formula & space group & case & theory & remark & result \\
\hline
indium monophosphide & - & F$_\text{i}$, charge state -1, free-carrier scattering neglected & PBEsol (partly with r2SCAN force constants) + T-matrix and Boltzmann transport & the same calculation in r2SCAN missed its lab check on dopants that give free carriers; the defect's scattering is probably a little low & lattice thermal conductivity at 300 K (1e17 defects/cm³) 51.1 W/(m K); lattice thermal conductivity at 300 K (1e18 defects/cm³) 50.6 W/(m K); lattice thermal conductivity at 300 K (1e19 defects/cm³) 46.3 W/(m K); lattice thermal conductivity at 300 K (1e20 defects/cm³) 29.8 W/(m K); lattice thermal conductivity at 300 K (1e21 defects/cm³) 13.3 W/(m K) \\
individual O atom on an uncovered GaN(10-10) substrate & - & - & rev-vdW-DF2 & the same calculation in r2SCAN+rVV10 missed its lab check on barriers & hopping diffusion barrier in the second easiest direction 1.388 eV \\
α-PbO2-type TiO2 with 1 Y for Ti and 1 Ta for Ti in 16 formula units & - & lowest arrangement found, stress-free, space group P1 & r2SCAN+rVV10 & not checked against measurements; the α-PbO2-type cell's phonons weren't tested & shortest lattice constant 4.599 Å; middle lattice constant 4.935 Å; longest lattice constant 5.527 Å; volume per formula unit 31.35 Å³; largest displacement from an ideal site 0.35 Å \\
amorphous indium zinc oxide with an atomic In:Zn ratio of 1:2 & - & O atom (bonded to 3 In and 1 Zn; 3.51 Å from the defect) at interstitial H (charge -1; as a hydroxyl; nearest metals Zn at 2.4 Å, Zn at 2.5 Å, In at 2.6 Å, In at 2.6 Å and In at 2.8 Å) & HSE06 on r2SCAN geometries & such values missed their lab check; a learned potential made the glass; it may ionize in a larger cell; metals trap two of the electrons, and in HSE06 such forms are almost never as stable as charge +1; includes a lasting rearrangement of the glass & quadrupole coupling C_Q of ¹⁷O 2.20 MHz \\
P on Si's site with added H near the interface of HfO2/SiO2 on Si0.75Ge0.25(001) strained to Si & - & 3.1 Å into the Si0.75Ge0.25 from interface 1, the upper (001) face of Si0.75Ge0.25 against SiO2 & DFT-HSE06 & one site in one model; shallow levels aren't counted; the passivant doesn't stay bonded at the defect & stable charge across the gap of Si0.75Ge0.25 0.00 e \\
gaseous GeCl2(PH3) & - & - & PBE0-D3(BJ) & - & Ge-Cl distance (centre to ligand) 2.247 Å; Ge-P distance (centre to ligand) 2.592 Å; intrinsic atomic orbital charge on the central Ge 0.45 e; Bader charge on the central Ge 1.05 e \\
monoclinic indium gallium zinc oxide & P2/m, no. 10 & V$_\text{Zn}$-Al$_\text{Zn}$ associate, Ga and Zn ordered in rows, charge 0, spin 1/2, about C1 symmetry, nucleus: Al with 5 O at 1.81 to 1.98 Å, part of the defect, 4.08 Å from the atom with the most spin & DFT-HSE06 & this charge is never the stable one; the isotropic part lacks core polarization & isotropic ²⁷Al hyperfine coupling a -0.15 MHz; axial ²⁷Al hyperfine coupling b (A∥ = a + 2b) 0.25 MHz \\
O vacancy in monoclinic ZrO$_2$(010) stack with TiN(001) electrodes and 5.5 extra O per nm² & - & in m-ZrO$_2$, 4.4 Å from the outermost atomic plane of the electrode at interface 1, coordinated by 4 Zr, 9.2×10¹³ cm⁻² & LAK & one site in one model; only metastable here; only its sign was checked against measurements & shift of the electron barrier (positive if the effective work function rises) -0.23 eV \\
isolated neutral O–Nb atom pair & - & lowest-energy state found, with respect to the isolated atoms & scalar-relativistic ωB97M-V & not checked against measurements & interaction energy (0.45 Å apart) 909.9 eV; interaction energy (0.5 Å apart) 676.9 eV; interaction energy (0.6 Å apart) 385.2 eV; interaction energy (0.7 Å apart) 216.0 eV; interaction energy (0.8 Å apart) 119.0 eV; interaction energy (0.9 Å apart) 64.65 eV \\
the reaction CCCHCHCC* → CCCHCCC* + H* on Al/Ir-terminated IrAl(110) & - & - & harmonic transition-state theory on rev-vdW-DF2 & this method missed its lab check on barriers; a much lower path may exist & log10 of the forward rate constant in s⁻¹ (200 °C) -6.4; log10 of the forward rate constant in s⁻¹ (300 °C) -2.8; log10 of the forward rate constant in s⁻¹ (400 °C) -0.3; log10 of the backward rate constant in s⁻¹ (300 °C, per site at unit coverages) 2.8 \\
orthorhombic TaRhP & Pnma, no. 62 & geometry optimized at the r²SCAN level, axis convention b < a < c & DFT-HSE06 & - & ballistic conductance per area (across the (111) plane) 0.455 ×10¹⁵ S/m² \\
otherwise hydrogen-terminated Si(110) surface & - & band of the antisymmetric deformation of SiH3 bonded to Ge (2 modes per cell) at the reacting site before the step SiH3* → SiH* + H2(g) (at two bonded surface atoms (Ge-SiH3 and Ge-H)), 1.3 nm² per periodic cell & r2SCAN+rVV10 & not checked against measurements; this method's intensities are noisy on Si and Ge, and weak ones by twofold or more & infrared intensity (per cell, field normal to the surface) 3.8 km/mol \\